K4AuHCl2 [P2/m] / r²SCAN+rVV10 / density-of-states mass of conduction electrons: 0.73 m0 / effective DOS N_c (T = 300 K): 1.6e+19 cm^-3 / CB1–CB2 separation: 0.64 eV / effective mass (holes): 7.7 m0 / density-of-states mass m_d* for holes: 8.8 m0 / effective density of states for holes at T = 300 K: 6.5e+20 cm^-3
C8H16CuIN4S2 [C2/c] / r²SCAN+rVV10 / density-of-states mass of conduction electrons: 4.9 m0 / effective DOS N_c (T = 300 K): 2.8e+20 cm^-3 / CB1–CB2 separation: 0.02 eV / effective mass (holes): 8.7 m0 / density-of-states mass m_d* for holes: 9.8 m0 / effective density of states for holes at T = 300 K: 7.7e+20 cm^-3
CsSb2 [C2/m] / r²SCAN+rVV10 / density-of-states mass of conduction electrons: 0.90 m0 / effective DOS N_c (T = 300 K): 2.1e+19 cm^-3 / CB1–CB2 separation: 0.42 eV / effective mass (holes): 0.37 m0 / density-of-states mass m_d* for holes: 1.9 m0 / effective density of states for holes at T = 300 K: 6.5e+19 cm^-3
Cs3RbCo2Br8 [P-3m1] / r²SCAN+U+rVV10 / density-of-states mass of conduction electrons: 9.6 m0 / effective DOS N_c (T = 300 K): 7.4e+20 cm^-3 / energy separation to the next conduction band of the same spin: 0.00 eV / effective mass (holes): 39 m0 / density-of-states mass m_d* for holes: 18 m0 / effective density of states for holes at T = 300 K: 2e+21 cm^-3
Li3AlMo2O6(AsO4)2 [P-1] / r2SCAN meta-GGA / density-of-states mass of conduction electrons: 4.8 m0 / effective DOS N_c (T = 300 K): 2.7e+20 cm^-3 / CB1–CB2 separation: 0.07 eV / effective mass (holes): 4.9 m0 / density-of-states mass m_d* for holes: 7.5 m0 / effective density of states for holes at T = 300 K: 5.1e+20 cm^-3
Li3FeV(P2O7)2 [P1] / r²SCAN+U / density-of-states mass of conduction electrons: 19 m0 / effective DOS N_c (T = 300 K): 2e+21 cm^-3 / energy separation to the next conduction band of the same spin: 1.83 eV / energy distance to the bottom of the conduction band of opposite spin: 1.27 eV / density-of-states mass m_d* for holes: 16 m0 / effective density of states for holes at T = 300 K: 1.6e+21 cm^-3
MgCoTi(PO4)3 [R3c] / r²SCAN+U / density-of-states mass of conduction electrons: 35 m0 / effective DOS N_c (T = 300 K): 5.2e+21 cm^-3 / energy separation to the next conduction band of the same spin: 0.00 eV / effective mass (holes): 2.5 m0 / density-of-states mass m_d* for holes: 3.0 m0 / effective density of states for holes at T = 300 K: 1.3e+20 cm^-3
Rb2H(BH4) [Imm2] / r2SCAN meta-GGA / density-of-states mass of conduction electrons: 3.3 m0 / effective DOS N_c (T = 300 K): 1.5e+20 cm^-3 / CB1–CB2 separation: 0.35 eV / effective mass (holes): 6.0 m0 / density-of-states mass m_d* for holes: 13 m0 / effective density of states for holes at T = 300 K: 1.1e+21 cm^-3
La9Ni5O19 [Fmm2] / r²SCAN+U / density-of-states mass of conduction electrons: 3.4 m0 / effective DOS N_c (T = 300 K): 1.6e+20 cm^-3 / energy separation to the next conduction band of the same spin: 1.38 eV / effective mass (holes): 2.0 m0 / density-of-states mass m_d* for holes: 3.8 m0 / effective density of states for holes at T = 300 K: 1.8e+20 cm^-3
C9H5ClN2OS [P-1] / r²SCAN+rVV10 / density-of-states mass of conduction electrons: 6.5 m0 / effective DOS N_c (T = 300 K): 4.1e+20 cm^-3 / CB1–CB2 separation: 0.03 eV / effective mass (holes): 4.7 m0 / density-of-states mass m_d* for holes: 7.4 m0 / effective density of states for holes at T = 300 K: 5.1e+20 cm^-3
Tl3As2F9 [P-3m1] / r2SCAN meta-GGA / density-of-states mass of conduction electrons: 2.1 m0 / effective DOS N_c (T = 300 K): 7.7e+19 cm^-3 / CB1–CB2 separation: 0.37 eV / effective mass (holes): 1.2 m0 / density-of-states mass m_d* for holes: 1.3 m0 / effective density of states for holes at T = 300 K: 3.6e+19 cm^-3
TbTmGeI2 [P3m1] / r²SCAN+rVV10 / density-of-states mass of conduction electrons: 1.1 m0 / effective DOS N_c (T = 300 K): 2.9e+19 cm^-3 / CB1–CB2 separation: 2.54 eV / effective mass (holes): 0.89 m0 / density-of-states mass m_d* for holes: 1.8 m0 / effective density of states for holes at T = 300 K: 6.3e+19 cm^-3
LaAlF6 [R-3m] / r2SCAN meta-GGA / density-of-states mass of conduction electrons: 35 m0 / effective DOS N_c (T = 300 K): 5.3e+21 cm^-3 / CB1–CB2 separation: 0.00 eV / effective mass (holes): 2.5 m0 / density-of-states mass m_d* for holes: 3.2 m0 / effective density of states for holes at T = 300 K: 1.4e+20 cm^-3
K4ThSe4 [C2/m] / r²SCAN+rVV10 / density-of-states mass of conduction electrons: 0.60 m0 / effective DOS N_c (T = 300 K): 1.2e+19 cm^-3 / CB1–CB2 separation: 0.61 eV / effective mass (holes): 2.1 m0 / density-of-states mass m_d* for holes: 4.6 m0 / effective density of states for holes at T = 300 K: 2.5e+20 cm^-3
FeGe(BO3)2 [P-1] / r²SCAN+U / density-of-states mass of conduction electrons: 7.7 m0 / effective DOS N_c (T = 300 K): 5.3e+20 cm^-3 / energy separation to the next conduction band of the same spin: 0.15 eV / effective mass (holes): 30 m0 / density-of-states mass m_d* for holes: 17 m0 / effective density of states for holes at T = 300 K: 1.8e+21 cm^-3
Cd3O2S [Cc] / r2SCAN meta-GGA / density-of-states mass of conduction electrons: 0.094 m0 / effective DOS N_c (T = 300 K): 7.2e+17 cm^-3 / CB1–CB2 separation: 3.18 eV / effective mass (holes): 1.1 m0 / density-of-states mass m_d* for holes: 1.6 m0 / effective density of states for holes at T = 300 K: 4.9e+19 cm^-3
Sr3WO6 [R-3] / r2SCAN meta-GGA / density-of-states mass of conduction electrons: 3.2 m0 / effective DOS N_c (T = 300 K): 1.4e+20 cm^-3 / CB1–CB2 separation: 0.14 eV / effective mass (holes): 5.8 m0 / density-of-states mass m_d* for holes: 14 m0 / effective density of states for holes at T = 300 K: 1.4e+21 cm^-3
C10H10Cl6N2O2U [P-1] / r²SCAN+rVV10 / density-of-states mass of conduction electrons: 28 m0 / effective DOS N_c (T = 300 K): 3.8e+21 cm^-3 / CB1–CB2 separation: 0.15 eV / effective mass (holes): 8.9 m0 / density-of-states mass m_d* for holes: 8.8 m0 / effective density of states for holes at T = 300 K: 6.6e+20 cm^-3
Na4SrF6 [R-3c] / r2SCAN meta-GGA / density-of-states mass of conduction electrons: 0.66 m0 / effective DOS N_c (T = 300 K): 1.4e+19 cm^-3 / CB1–CB2 separation: 2.16 eV / effective mass (holes): 4.8 m0 / density-of-states mass m_d* for holes: 21 m0 / effective density of states for holes at T = 300 K: 2.4e+21 cm^-3
La6Ti3S14 [P3] / r2SCAN meta-GGA / density-of-states mass of conduction electrons: 9.8 m0 / effective DOS N_c (T = 300 K): 7.7e+20 cm^-3 / energy separation to the next conduction band of the same spin: 0.00 eV / effective mass (holes): 42 m0 / density-of-states mass m_d* for holes: 13 m0 / effective density of states for holes at T = 300 K: 1.1e+21 cm^-3
CsTl2Sc3F12 [R-3m] / r2SCAN meta-GGA / density-of-states mass of conduction electrons: 20 m0 / effective DOS N_c (T = 300 K): 2.3e+21 cm^-3 / CB1–CB2 separation: 0.00 eV / effective mass (holes): 3.8 m0 / density-of-states mass m_d* for holes: 3.5 m0 / effective density of states for holes at T = 300 K: 1.6e+20 cm^-3
LaCmO2Br2 [P4mm] / r²SCAN+rVV10 / density-of-states mass of conduction electrons: 1.1 m0 / effective DOS N_c (T = 300 K): 2.9e+19 cm^-3 / energy separation to the next conduction band of the same spin: 0.06 eV / effective mass (holes): 8.0 m0 / density-of-states mass m_d* for holes: 18 m0 / effective density of states for holes at T = 300 K: 1.9e+21 cm^-3
Na2AgNbSe4 [I-42m] / r2SCAN meta-GGA / density-of-states mass of conduction electrons: 1.5 m0 / effective DOS N_c (T = 300 K): 4.8e+19 cm^-3 / CB1–CB2 separation: 0.15 eV / effective mass (holes): 0.73 m0 / density-of-states mass m_d* for holes: 3.9 m0 / effective density of states for holes at T = 300 K: 2e+20 cm^-3
CsNaPuCl6 [P-31c] / r²SCAN+rVV10 / density-of-states mass of conduction electrons: 15 m0 / effective DOS N_c (T = 300 K): 1.4e+21 cm^-3 / energy separation to the next conduction band of the same spin: 0.00 eV / energy distance to the bottom of the conduction band of opposite spin: 1.03 eV / effective mass (holes): 13 m0 / density-of-states mass m_d* for holes: 6.2 m0